MoPd5CuAg in Fmm2; EAM (force field); MoPd5Ag2–MoPd5Cu2 mixing energy (I4/mmm endmembers as reference): 6.673 meV atom⁻¹